a-HfO2 with a surface OH coverage of 6.7 per nm², SiH4 adsorbed, slab cell with a surface area of 1.19 nm²
functional: optB88-vdW//r2SCAN+rVV10
remark: not checked against measurements; one patch of a glass that a learned potential made
adsorption energy of the intact molecule, negative when bound: -0.43 eV

IrH(PF3)4* → IrH(PF3)3* + PF3* reaction on silicon-terminated IrSi(011) (axes b < a < c)
functional: harmonic transition-state theory on RPBE//rev-vdW-DF2
remark: no saddle, as the path falls straight to the products; the reactant is unbound in this method, so this means little
log10 of the forward rate coefficient in s⁻¹ at 200 °C: 6.0
log10 of the forward rate coefficient in s⁻¹ at 300 °C: 7.2
log10 of the forward rate coefficient in s⁻¹ at 400 °C: 8.0

Pt(110) surface carrying 4.6 adsorbed chlorine atoms per nm², with no termination before adsorption, A = 0.87 nm² per surface cell
functional: r2SCAN+rVV10
remark: from a provisional projection; its electronic state is in doubt; r2SCAN+rVV10's magnetism here may be an artefact
mean ICOHP for Cl-Pt pairs where the added Cl binds to 2 Pt: -2.34 eV
average Cl–Pt ICOBI of added Cl atoms coordinated to 2 Pt: 0.35

Ti2AlC MAX phase (space group P63/mmc, no. 194)
functional: DFT (PBEsol)
remark: not checked against measurements
square of the intraband plasma energy along the a axis: 19.6 eV²
square of the intraband plasma energy along the c axis: 4.38 eV²